compound & space group & system & functional & remark & result \\
\hline
rutile phase of TiO2 & - & (101) film at +1% biaxial strain, space group P21/c, the ideal rutile cell's axes & LDA & the same calculation in r2SCAN+rVV10 missed its lab check; r2SCAN+rVV10 missed a lab check of how strain shifts anatase's soft mode; undoped rutile TiO2 comes out much too soft & soft-mode frequency ω_s in the a direction 81 cm⁻¹; soft-mode frequency along the b axis 82 cm⁻¹; soft-mode frequency along the c axis 81 cm⁻¹; relative weight of the soft mode in the phonon part of the permittivity (E ∥ a) 0.51; ratio of the soft-mode dielectric strength to the ionic permittivity along b 0.25; soft-mode fraction of the ionic dielectric constant along c 0.82 \\
Si dangling bond back-bonded to three O atoms near the interface of SiO2 on the polar (0001) and (000-1) faces of 4H-SiC & - & 4.6 Å into the amorphous SiO2 from interface 1, the Si face, (0001), of 4H-SiC against SiO2, total charge 0, reaction: Si-F + H2O → Si-OH + HF & HISS & one path at one site in one model; the bonds that change differ from those named; an end point may not be fully relaxed; not checked against measurements & energy of the reaction's starting structure, taking the isolated uncharged passivated site plus H2O in vacuum as zero -0.15 eV; energy at the top of the reaction barrier, taking the isolated uncharged passivated site plus H2O in vacuum as zero 1.51 eV; relative energy of the final state (zero = neutral passivated site alone + H2O gas) 0.26 eV \\
hydroxylated monoclinic HfO2(-111), with 2.3 terminal OH and 2.3 bridging OH per nm² & - & Ru atom (bonded to 10 C) of intact adsorbed (2,4-dimethylpentadienyl)(ethylcyclopentadienyl)ruthenium, coverage 0.76 per nm² & r2SCAN ΔSCF on r2SCAN+rVV10 geometries & not checked against measurements; less sure for a transition metal in a compound & core-level Ru 3d5/2 binding-energy shift (relative to Ru bonded to 10 C in gaseous Ru(EtCp)(dmpd)) 0.01 eV; initial-state part of the Ru 3d5/2 shift (relative to Ru bonded to 10 C in gaseous Ru(EtCp)(dmpd)) 0.86 eV; final-state (screening) part of the Ru 3d5/2 shift (relative to Ru bonded to 10 C in gaseous Ru(EtCp)(dmpd)) -0.85 eV \\
amorphous 1:3:2 indium-gallium-zinc oxide & - & Zn atom (bonded to 5 O; 3.31 Å from the defect) at an O vacancy (charge +2; the missing O was bonded to 1 In and 3 Ga; nearest metals Ga at 2.2 Å, In at 2.3 Å, Ga at 2.5 Å, Ga at 2.6 Å and Ga at 3.0 Å) & r2SCAN & such values missed their lab check; a learned potential made the glass & electric quadrupole interaction constant C_Q(⁶⁷Zn) -18.3 MHz; quadrupolar asymmetry parameter η_Q 0.30 \\
the gas-phase dissociative ionization e⁻ + (SiF3)2O → SiF3OSiF2 + F⁺ + 2 e⁻ & - & parent molecule: hexafluorodisiloxane & PBE0-D3(BJ)//ωB97X-D3(BJ) & not checked against measurements & 0 K thermochemical limit for the reaction 24.19 eV \\
interstitial H in amorphous In-Ga-Zn oxide (In:Ga:Zn = 5:1:3) & - & 168-atom sample no. 1, Fermi level at the conduction band minimum, against ½H2 & r2SCAN & a learned potential made the glass; not checked against measurements & minimum formation energy among the sites for charge +1 -1.47 eV; ΔE_f(q = -1) at the lowest-energy site, with q = -1 limited to the hydride 0.57 eV; formation energy E_f at the most favorable site for OH with two neighboring trapped electrons at charge -1 0.71 eV \\
gaseous TaF5(py) & - & name: pentafluoro(pyridine)tantalum & ωB97X-D3(BJ) & - & smallest tantalum–fluorine internuclear separation (central atom to ligand) 1.863 Å; longest center-to-ligand Ta–F distance 1.891 Å; Ta–N distance 2.296 Å; min ∠F-Ta-F 88 degrees; max. bond angle F-Ta-F 165 degrees; minimum bond angle θ(F–Ta–N) 82 degrees \\
electron-induced dipolar dissociation of gaseous SiOI2 into O⁻ and SiI2⁺ & - & - & PBE0-D3(BJ)//ωB97X-D3(BJ) & not checked against measurements & 0 K thermochemical limit for the reaction 12.56 eV \\
the gas-phase dissociative electron attachment e⁻ + Hf(OMe)3(SMe) → Hf(OMe)2(SMe) + OCH3⁻ & - & - & B2GP-PLYP-D3(BJ)//ωB97X-D3(BJ) & not checked against measurements & 0 K thermochemical limit for the reaction 3.79 eV \\
BN (boron nitride) & F-43m, cubic & point defect Fe_i & r2SCAN with HSE06 band edges & a lower state may be missing; a further charge may be stable & maximum stable charge state 2 e; lowest thermodynamically stable charge state -1 e \\
β-silicon nitride & P63/m, hexagonal & point defect Mg_Si, 1×10^20 uncharged defects per cm³, each with 2 unpaired electrons, mean over directions & HSE06 (partly with r2SCAN force constants) + T-matrix and Boltzmann transport & the same calculation in r2SCAN missed its lab check; leaves out scattering by the defect's spin or reorientation; this method makes the pure crystal's conductivity far too high; the force constants are rough & lattice thermal conductivity at 300 K with defect scattering from the mass difference only 202 W/m-K; κ_L (300 K, defect IFC perturbation only) 70.5 W/m-K \\
amorphous Al2O3 & - & one Ar atom & transition-state theory on rev-vdW-DF2 on r2SCAN+rVV10 geometries & not checked against measurements; a learned potential made the glass; uncertain by an order of magnitude or more; a real film may be far more permeable; in some cells the gas only turns or shifts at the saddle, or a lower path may be missing & log₁₀[P/(mol m⁻¹ s⁻¹ Pa⁻¹)] for the dilute gas at 25 °C, 5-cell median -94.9; log₁₀[P/(mol m⁻¹ s⁻¹ Pa⁻¹)] for the dilute gas at 200 °C, 5-cell median -65.1; log₁₀[P/(mol m⁻¹ s⁻¹ Pa⁻¹)] for the dilute gas at 400 °C, 5-cell median -50.0 \\
N substituting for C in a Ti3AlC(001)/monoclinic HfO2(001)/Ti3AlC(001) stack & - & 2.1 Å deep in the electrode from interface 1, site with 6 Ti nearest neighbours, areal density 7.5×10¹³ cm⁻² & PBEsol & one site in one model & Bader charge of the N atom -1.92 e \\
CF3C(O)CC(O)CF(O)O* → CF3C(O)CC(O)CFO* + O* on Cu(111) & - & - & rev-vdW-DF2 & - & breaking C-O bond distance at the TS 1.79 Å; ν‡ (magnitude of the imaginary frequency, fixed slab) 264 cm⁻¹; Bader charge on the adsorbate in the transition state (net) -2.02 e; zero-point energy correction to the forward activation energy -0.02 eV \\
pristine RuAl (110) facet & - & In atom (bonded to 3 C, and to Al and 2 Ru of the surface) of intact adsorbed InMe3, surface concentration Γ = 1.00 nm⁻² & PBEsol ΔSCF on r2SCAN+rVV10 geometries & not checked against measurements; at best metastable, as a reacted form is lower & core-level In 3d5/2 binding-energy shift (relative to In bonded to 3 C in gaseous InMe3, after adding the adsorbate-free surface's work function) -2.06 eV \\
c-silicon & - & point defect Ir_Si, charge -1, atom: Si with 3 Si at 2.33 Å and 1 Ir at 2.34 Å, 2.3 Å from the defect & PBEsol ΔSCF on r2SCAN geometries & such values missed their lab check; one k-point can split like atoms by about 0.3 eV; the frozen core may make Si's shifts 10 to 20% too large & Si 2p core-electron binding energy shift (ΔCEBE) relative to the pristine lattice -0.93 eV \\
EtOH adsorbed on Ge(100)-(2×1), with one Cl on each dimer atom & - & adsorbed without dissociation, 0.78/nm² & r2SCAN+rVV10 & - & net Bader charge of the adsorbate -0.01 e; change in vacuum level on adsorption -0.45 eV \\
the reaction Rh(acac)3(g) + Al(CH3)3(g) → RhAl(s) + 6 C2H4(g) + 6 CO(g) + 3 H2(g) & - & acac: acetylacetonate & RPBE//rev-vdW-DF2 & this method missed its lab check, putting depositions too far uphill & ΔE_rxn (electronic) 6.98 eV; ΔG at 200 °C with each gas at 1 bar -3.52 eV; ΔG at 300 °C with each gas at 1 bar -5.42 eV; ΔG at 400 °C with each gas at 1 bar -7.31 eV \\
Rh(acac)(CO)2 adsorbed on Rh(111) precovered with 10.2 H per nm² & - & 1.57 nm² cell, acac: acetylacetonate & rev-vdW-DF2 & - & shortest Rh(adsorbate)–Rh(surface) bond length 2.53 Å; shortest C–Rh bond length between adsorbate and surface 1.95 Å; longest carbon-carbon bond length in the adsorbate 1.50 Å; longest Rh-O bond length in the adsorbate 2.12 Å; longest C-O bond length in the adsorbate 1.27 Å; longest Rh-C bond length in the adsorbate 2.05 Å \\
anatase (TiO2)_8 containing 1 substitutional Hf at Ti positions & - & P-42m, cell relaxed at zero pressure, axes as in ideal anatase with a ≤ b & LDA & the same calculation in r2SCAN+rVV10 missed its lab check & soft-mode frequency ω_s in the a direction 110 cm⁻¹; soft-mode frequency along the b axis 110 cm⁻¹; soft-mode frequency along the c axis 309 cm⁻¹; relative weight of the soft mode in the phonon part of the permittivity (E ∥ a) 0.19; ratio of the soft-mode dielectric strength to the ionic permittivity along b 0.19; soft-mode fraction of the ionic dielectric constant along c 0.39 \\
amorphous In-Zn mixed oxide with a molar In-to-Zn ratio of 5:1 & - & O atom (bonded to 3 In and 1 Zn; 3.25 Å from the defect) at an O vacancy (charge +2; the missing O was bonded to 4 In and 1 Zn; nearest metals Zn at 2.2 Å, In at 2.5 Å, In at 2.6 Å, In at 2.7 Å and In at 2.8 Å) & LAK on r2SCAN geometries & such values missed their lab check; a learned potential made the glass & oxygen-17 quadrupolar coupling C_Q -1.63 MHz \\
rutile TiO2 with 2 Al for Ti and 1 O vacancy in 8 formula units & - & lowest arrangement found, (110) film strained 50% of the way to the lattice of IrO2, space group Cm, the ideal rutile cell's axes a ≤ b, single domain at 0 K and fixed strain & PBEsol & the same calculation in r2SCAN+rVV10 missed its lab check; the cell is polar, so this may be a frozen ferroelectric's response; undoped rutile TiO2 comes out much too soft & minimum principal static relative permittivity 28.5; second-largest principal static dielectric constant 33.4; ε_static (largest eigenvalue) 86.2 \\
Ge DB backed by three Ge atoms near the Ge(001)/GeO2 interface & - & 0.9 Å into the Ge from interface 1, total charge -1, reaction: Ge-H + H in a bond of the channel → bare Ge + H2 & r2SCAN + harmonic transition-state theory & one path at one site in one model; the bonds that change differ from those named; only H's modes are counted; no tunnelling; not checked against measurements & hydrogen-to-deuterium isotope effect on the forward reaction rate at 125 °C 2.7; hydrogen-to-deuterium isotope effect on the forward reaction rate at 400 °C 1.9; KIE (k_H/k_D) of the reverse reaction at 125 °C 3.3; KIE (k_H/k_D) of the reverse reaction at 400 °C 2.5 \\
Al(CH3CH(CH2)CH3)Cp adsorbed on Al/Ir-terminated IrAl(110) & - & - & rev-vdW-DF2 & - & shortest Al–Ir bond length between adsorbate and surface 2.54 Å; shortest Al(adsorbate)–Al(surface) bond length 2.57 Å; shortest C–Ir bond length between adsorbate and surface 2.22 Å; shortest C–Al bond length between adsorbate and surface 2.26 Å; longest Al-C bond length in the adsorbate 2.23 Å; longest carbon-carbon bond length in the adsorbate 1.54 Å \\
Ba2ZrO4 (Ruddlesden-Popper) & - & at equilibrium lattice parameters & r2SCAN+rVV10 & not checked against measurements & energy relative to 1 perovskite BaZrO3 + 1 rock-salt BaO -142.9 meV per formula unit \\
polar o-phase (Pca21) ZrO2 (101) film with 8 layers of metal ions and vacuum on both sides & - & c as the polar axis, 1×2 slab, 1 O²⁻ removed from the negative side and placed on the positive side in each 74 Å² cell & r2SCAN+rVV10 & not checked against measurements & mean bond length in cation plane 1 from the P+ surface 2.050 Å; mean bond length in cation plane 2 from the P+ surface 2.145 Å; mean bond length in cation plane 3 from the P+ surface 2.150 Å; mean bond length in cation plane 4 from the P+ surface 2.148 Å; mean bond length in cation plane 5 from the P+ surface 2.150 Å; mean bond length in cation plane 6 from the P+ surface 2.148 Å \\
bare W(110) & - & tetraisopropoxohafnium adsorbed on a full inhibitor layer of bis(dimethylamino)dimethylsilane (bound by SiMe2(NMe2)2 → SiC4H12N* + C2H6N*; 1.3 per nm²), 1.48 nm² cell, gas at 10 Pa & transition-state theory on rev-vdW-DF2//r2SCAN+rVV10 & not checked against measurements; with estimated vibrations & log10(equilibrium coverage) of the molecularly adsorbed species at 250 °C, as a fraction of sites and with reactions neglected -9.0 \\
amorphous 1:4:1 indium-gallium-zinc oxide & - & In atom (bonded to 5 O; to 6 O without the defect; 3.17 Å from the defect) at interstitial H (charge -1; as a hydroxyl; nearest metals Ga at 2.6 Å, In at 2.7 Å, In at 2.8 Å, In at 2.9 Å and Zn at 2.9 Å) & HSE06 on r2SCAN geometries & such values missed their lab check, which had only other elements; a learned potential made the glass; metals trap two of the electrons, and in HSE06 such forms are almost never as stable as charge +1; includes a lasting rearrangement of the glass & ¹¹⁵In quadrupolar coupling constant C_Q -157 MHz \\
amorphous Ga-Zn mixed oxide with a molar Ga-to-Zn ratio of 1:5 & - & Zn atom (with a share of the trapped electrons; neighbours O at 1.95, 2.09 and 2.10 Å; nearest metal Zn at 2.46 Å; 3.05 Å from the defect) at interstitial H (charge -1; as a hydroxyl; nearest metals Zn at 2.5 Å, Zn at 2.6 Å, Zn at 2.7 Å, Zn at 3.0 Å and Zn at 3.0 Å) & r2SCAN ΔSCF & not checked against measurements; a learned potential made the glass; it may ionize in a larger cell; metals trap two of the electrons, and in HSE06 such forms are almost never as stable as charge +1; without the cell's charged background, about 0.2 eV higher per unit of positive charge & core-electron binding energy shift ΔCEBE of Zn 2p from the Zn mean in the defect-free film -0.86 eV \\
gaseous Ni(CO)3⁻ & - & doublet, anion of: tricarbonylnickel & ωB97X-D3(BJ) & - & distance between the central Ni atom and a coordinating C atom 1.768 Å; θ_C-Ni-C 120 degrees \\
gas-phase dissociation tBu-amd → (CH3)2CNC(CH3)NC(CH3)3 + CH3 & - & parent molecule: the neutral radical of the N,N'-di-tert-butylacetamidinato ligand & PBE0-D3(BJ)//ωB97X-D3(BJ) & not checked against measurements & BDE at 0 K 0.79 eV \\
Mo(110), with half a layer of O in threefold hollows (2×1) & - & Ga atom (in C4H10Ga; bonded to 2 C, and to 2 O of the surface) of reacted GaEt3 (split into C4H10Ga (on O) and C2H5 (on Mo)), coverage 0.89 per nm² & r2SCAN ΔSCF on r2SCAN+rVV10 geometries & not checked against measurements; other products may be lower & core-level Ga 2p3/2 binding-energy shift (relative to Ga bonded to 3 C in gaseous GaEt3, after adding the adsorbate-free surface's work function) -0.35 eV; initial-state part of the Ga 2p3/2 shift (relative to Ga bonded to 3 C in gaseous GaEt3, after adding the adsorbate-free surface's work function) 1.39 eV; final-state (screening) part of the Ga 2p3/2 shift (relative to Ga bonded to 3 C in gaseous GaEt3, after adding the adsorbate-free surface's work function) -1.74 eV \\